When LaY3 in P-6m2 is calculated with hybrid DFT (HSE06), the elastic constant C13 is 17.57 GPa, the elastic constant C33 is 70.55 GPa, the elastic constant C44 is 22.37 GPa, the Poisson's ratio (Voigt–Reuss–Hill average) is 0.246, the polycrystalline P-wave velocity is 3.737 km s⁻¹ and the v_t (polycrystal) is 2.170 km s⁻¹.